Computed values

Compound, System, Functional, Remark, "Segregation energy relative to the film midplane, with E_seg < 0 meaning segregation is favourable [eV per Sr]"
free-standing (101) slab of tetragonal (P42/nmc) ZrO₂ with 6 cation layers, "indexed on a 3.6 × 3.6 × 5.2 Å cell, with 2 H2O taken up on each face, doped with 1 Sr for Zr and 1 O vacancy per 45 Å² cell, dopants in the outermost cation layer", PBEsol on r²SCAN+rVV10 geometries, the same calculation in r2SCAN+rVV10 missed its lab check; includes a rearrangement of a face with the dopants in the middle, -1.749